First-principles data

Q: What does r²SCAN+U give for Eu₃Mn₂CmO₈ (space group Amm2)?
A: The Cm magnetic moment is 6.32 Bohr magnetons.